{"compound": "the reaction HCl* → Cl* + H* on Ru(0001) precovered with 6.9 Cl per nm²", "system": "1.02 nm² cell", "method": "harmonic transition-state theory on rev-vdW-DF2", "remark": "this method missed its lab check on clean surfaces' barriers; the saddle is mainly another motion than the bond's breaking", "log10 of the backward rate constant in s⁻¹ (300 °C, per site at unit coverages)": 5.7}
{"compound": "N2H4* → 2 NH2* on Cp-precovered Ir(111) (1.9 Cp/nm²)", "system": "supercell area of 1.61 nm²", "method": "harmonic transition-state theory on rev-vdW-DF2", "remark": "this method missed its lab check on clean surfaces' barriers; the layer rearranges into a lower form than its reference; the layer has a lower arrangement that the search missed", "log10 of the backward rate constant in s⁻¹ (300 °C, per site at unit coverages)": 2.0}
{"compound": "reaction Hf(CH3O)(MeCp)2(NH)* → Hf(MeCp)2(NH)* + CH3O* on Hf/N-terminated HfN(100)", "method": "harmonic transition-state theory on RPBE//rev-vdW-DF2", "remark": "an adsorbate's ring lies on the surface, and has nearly left its metal; the barrier may be too low, as DFT didn't follow the whole path", "log10 of the backward rate constant in s⁻¹ (300 °C, per site at unit coverages)": 3.8}
{"compound": "splitting of surface-bound SiClF3 into adsorbed SiF3 and one chlorine adatom on the silicon-terminated (112) face of tetragonal WSi2 precovered with 9.6 fluorine atoms per square nanometer", "system": "supercell area of 1.24 nm²", "method": "harmonic transition-state theory on optB88-vdW//rev-vdW-DF2", "remark": "the same calculation in rev-vdW-DF2 missed its lab check on clean surfaces' barriers; the surface itself rearranges; the layer rearranges into a higher form than its reference, and a lower one may exist; an adsorbed state may be short-lived; the barrier may be too high, as the path starts above the reactants' lowest state; may include a further rebuilding of the surface", "log10 of the backward rate constant in s⁻¹ (300 °C, per site at unit coverages)": -4.0}
{"compound": "splitting of surface-bound O3 into surface-bound O2 and O on the rhodium (111) surface already carrying 1.3 cyclopentadienyl ligands per square nanometer", "system": "supercell area of 1.57 nm²", "method": "harmonic transition-state theory on r²SCAN+rVV10//rev-vdW-DF2", "remark": "the same calculation in rev-vdW-DF2 missed its lab check on clean surfaces' barriers; no saddle, as the path falls straight to the products; the slab's lower magnetic state isn't used; may be too fast, as any rise to the separated fragments isn't counted; a reactant or product has no intact minimum", "log10 of the backward rate constant in s⁻¹ (300 °C, per site at unit coverages)": -7.8}
{"compound": "SiH2I2* → SiH2I* + I* step on TaSi2(10-12) with Si termination and 6.5 I per nm² preadsorbed", "system": "supercell area of 1.53 nm²", "method": "harmonic transition-state theory on r²SCAN+rVV10//rev-vdW-DF2", "remark": "the same calculation in rev-vdW-DF2 missed its lab check on clean surfaces' barriers; the surface itself rearranges; the layer rearranges into a higher form than its reference, and a lower one may exist; the barrier may be far too high, as the path may not begin at the reactant's lowest pose; the search may have missed a lower arrangement of the layer", "log10 of the backward rate constant in s⁻¹ (300 °C, per site at unit coverages)": 3.9}
{"compound": "the reaction SiH2I2* → SiHI2* + H* on Ru/Si-terminated CsCl-type RuSi(110) precovered with 7.2 Cl per nm²", "system": "0.97 nm² cell", "method": "harmonic transition-state theory on r²SCAN+rVV10//rev-vdW-DF2", "remark": "the same calculation in rev-vdW-DF2 missed its lab check on clean surfaces' barriers; the layer rearranges into a higher form than its reference, and a lower one may exist; the surface itself rearranges", "log10 of the backward rate constant in s⁻¹ (300 °C, per site at unit coverages)": 4.8}
{"compound": "cleavage of CO2* into CO* and O* on NiSi(111) with Ni/Si termination and 8.6 preadsorbed CO per nm²", "system": "supercell area of 1.16 nm²", "method": "harmonic transition-state theory on r²SCAN+rVV10//rev-vdW-DF2", "remark": "the same calculation in rev-vdW-DF2 missed its lab check on clean surfaces' barriers; the layer rearranges into a higher form than its reference, and a lower one may exist; the surface itself rearranges", "log10 of the backward rate constant in s⁻¹ (300 °C, per site at unit coverages)": 4.7}